{"compound": "AlPt2CaSi (100) surface", "space_group": "P4/nmm, no. 129", "system": "4.1 Å thick", "method": "GGA-PBEsol", "remark": "doubtful", "DOS within ~0.2 eV of E_F [states/eV per atom]": 0.383}